an O vacancy near the interface of amorphous HfO2 on amorphous SiO2 (model 2), 1.2 Å into the amorphous SiO2 from interface 1, total charge 0, reaction: Si-Si + H2O → Si-OH + H-Si
functional: HISS
remark: one path at one site in one model; not checked against measurements
forward reaction barrier: 2.24 eV
reverse reaction barrier: 2.53 eV
reaction energy ΔEr (EFS − EIS): -0.30 eV

a-InZnO (In:Zn = 1:5), In atom (bonded to 5 O; 3.21 Å from the defect) at interstitial H (charge -1; as H on metal; nearest metals Zn at 1.6 Å, Zn at 1.6 Å, Zn at 2.6 Å, Zn at 2.7 Å and Zn at 2.9 Å)
functional: LAK on r2SCAN geometries
remark: such values missed their lab check, which had only other elements; a learned potential made the glass; the structure isn't a minimum in HSE06; usually not the lowest form at this charge; includes a lasting rearrangement of the glass
¹¹⁵In C_Q: -206 MHz

bare monoclinic HfO2(-111), surface Hf atom (bonded to 6 O, and to O of the adsorbate; 1.4 Å below the adsorbate-free surface's top heavy atom; one of 2 alike) beside reacted EtCOOH (split into C3H5O2 (on Hf) and H (on O)), coverage 0.76 per nm²
functional: r2SCAN ΔSCF on r2SCAN+rVV10 geometries
remark: its lab check passed, but had no case like this; other products may be lower; less sure for a transition metal in a compound
Hf 4f7/2 core-level shift with respect to the substrate line: -0.01 eV
initial-state part of BE(Hf 4f7/2) − BE(substrate Hf 4f7/2): -0.10 eV
relaxation contribution to the Hf 4f7/2 chemical shift with respect to the substrate peak: 0.09 eV

amorphous Ta2O5 with 4.7 OH per nm², reaction O-H* + O-Hf(NEtMe)3* → (O)2Hf(NEtMe)2* + HNEtMe (later ligand exchange; following O-H* + Hf(NEtMe)4 → O-Hf(NEtMe)3* + HNEtMe; the grafted Hf is bonded to one O and one OH of the surface), 1.27 nm² cell
functional: RPBE//r2SCAN+rVV10
remark: not checked against measurements; may be largely strain; one patch of a glass that a learned potential made
net reaction energy to the desorbed, separated products: -1.50 eV
reaction energy, final state = products on the surface before desorption: -1.12 eV
desorption energy E_des (gaseous product): -0.38 eV

amorphous In-Zn oxide (In:Zn = 1:2), hydroxyl's O at interstitial H (charge +1)
functional: r2SCAN with half a core hole
remark: such values missed their lab check; a learned potential made the glass; some sites aren't minima in HSE06; some sites include a lasting rearrangement of the glass
shift in the O K-edge onset energy relative to the same atom in the defect-free structure, highest value among 27 sites: 2.59 eV
standard deviation (1σ) of the O K-edge absorption onset shift over 27 sites: 0.37 eV
site-matched ΔE0 of the O K edge onset relative to the pristine host, averaged over 3 sites bonded to 2 In: 2.06 eV
avg. O K-edge XAS ΔE_onset (6 sites bonded to 2 In + 1 Zn, ref. same atom without defect): 1.92 eV
avg. O K-edge XAS ΔE_onset (9 sites bonded to 1 In + 2 Zn, ref. same atom without defect): 2.11 eV
site-matched ΔE0 of the O K edge onset relative to the pristine host, averaged over 6 sites bonded to 3 Zn: 1.93 eV

amorphous La2Si2O7, reaction La-O + H2S → La-SH + H-O of one molecule with one La-O bond, at one 2.41 Å bond picked for a low transition state, with the attacked La bonded to 7 O, and the leaving O to 1 Si and 2 La at angles of 97° and 121° to the bond, at the transition state
functional: r2SCAN+rVV10
remark: a learned potential made the glass; other bonds change too; the attacked bond doesn't fully break
imaginary frequency ωi of the unstable mode in an otherwise rigid glass: 356 cm-1
leaving-group distance d(La–O_lg) at the attacked La: 2.53 angstrom
La···S separation of the attacked centre and the guest molecule's S: 3.61 angstrom
distance of the transferred hydrogen atom from the molecule's sulfur atom: 1.52 angstrom
separation between the departing oxygen and the hydrogen being transferred: 1.39 angstrom

fluorine-passivated Si(100)-2×1 surface with one fluorine atom on each dimer atom, etch step CF3(g) → CF3 (on the site's neighbour Si), with none of the surface's bonds parted (the first reaction of CF3• near the Si-Si back bond of (*Si)2(*SiF)SiF), 1.18 nm² cell
functional: r2SCAN+rVV10
Si-C distance at the transition state (a bond that the reaction forms): 2.69 Å

cubic Mo₃Si (trimolybdenum silicide) (No. 223), W hopping between interstitial positions
functional: optB86b-vdW on r2SCAN geometries
remark: not checked against measurements
migration barrier in all three dimensions: 1.53 eV
transition-state solution energy of W, highest saddle, vs. elemental bulk W: 8.87 eV
E_int − E_min, with E_int for the true interstitial and E_min for the lowest-energy form, on a host site: 0.81 eV
migration barrier for purely interstitial diffusion, without occupying a host lattice site: 1.05 eV

rhombohedral Pb₂ZrTiO₆ (PZT 50/50) (No. 160), As incorporated on the Pb sublattice, on the 3a site with 9 O neighbours at a mean 2.77 Å, with the pure elements as reservoirs
functional: DFT-HSE06
remark: not checked against measurements
E_form (EF at midgap): 0.14 eV

gas-phase silylation reaction NiCl₂ + SiHCl₃ → Ni(SiCl₃)Cl + HCl
functional: ωB97X-D3(BJ)
transition-state entropy relative to the separated reactants at 298 K and 1 bar for the triplet pathway: -140.1 J/(mol K)
zero-point energy contribution to the activation enthalpy relative to the separated reactants on the triplet pathway: -6.5 kJ/mol

dissociation of adsorbed SiH₂OC(CH₃)(CHC(CH₃)(O)) into acac* and SiH₂* on Pt(111), acac: acetylacetonate
functional: harmonic transition-state theory on RPBE//rev-vdW-DF2
log10 kf(200 °C) in s⁻¹: 10.0
log10 kf(300 °C) in s⁻¹: 10.7
log10 kf(400 °C) in s⁻¹: 11.2
log10 kb (s⁻¹ per site, unit coverages) at 300 °C: 13.1

intermediate of the gas-phase ligand exchange Rh(MeCp)(chd) + AlCl3 → Rh(chd)Cl + Al(MeCp)Cl2, singlet, with both the old and the new bonds; chd: 1,3-cyclohexadiene
functional: ωB97X-D3(BJ)
aluminum–carbon distance for the bond that the reaction forms: 2.00 angstrom
bond order (Mayer) of the Al–C bond formed on going from reactants to products: 0.98

Be-substituted polar orthorhombic HfO₂ with Be on 3.12% of cation sites and 1.56% of the O sites vacant to compensate it, (111) film at -2% biaxial strain, one quasi-random Hf31BeO63 cell, uniform polarization reversal with the polar and spacer layers swapping roles
functional: HSE06 on r2SCAN+rVV10 geometries
computed band gap (at the transition state): 5.88 eV

amorphous 3:2:1 indium-gallium-zinc oxide, O atom (of a hydroxyl; neighbours Ga at 2.07 Å (which has 4 O), In at 2.20 Å (6 O), In at 2.26 Å (7 O); H at 0.979 Å; 0.98 Å from the defect) at interstitial H (charge -1; as a hydroxyl; nearest metals Ga at 2.6 Å, Ga at 2.6 Å, In at 2.6 Å, Ga at 2.6 Å and In at 2.7 Å)
functional: DFT-r2SCAN
remark: such values missed their lab check; a learned potential made the glass; it may ionize in a larger cell; metals trap two of the electrons, and in HSE06 such forms are almost never as stable as charge +1
¹⁷O NMR quadrupolar coupling parameter C_Q: -5.72 MHz
ηQ: 0.58

interstitial Sn in amorphous Zr₂Al₂O₇, charge +3, Fermi level at mid-gap, mean over cells' lowest sites
functional: DD-PBE0 on r2SCAN geometries
remark: not checked against measurements; a learned potential made the glass
solution energy (atomic Sn reference): -1.46 eV

zinc blende boron nitride, Pd at an interstitial site, with the pure elements as reservoirs
functional: DFT-HSE06
remark: a lower state may be missing; not converged with the cell's size; a hybrid suits this metal reservoir poorly; not checked against measurements
E_form (EF at midgap): 18.07 eV
energetically most favorable charge state, Fermi level halfway between VBM and CBM: 0.00 e
energy of formation for net charge 0 with the electron chemical potential at the VBM: 18.07 eV
energy of formation for net charge -2 with the electron chemical potential at the VBM: 27.69 eV